BeB<sub>2</sub>N<sub>2</sub> [R-3m] by DFT-r2SCAN → net magnetization 0.00 μ_B/atom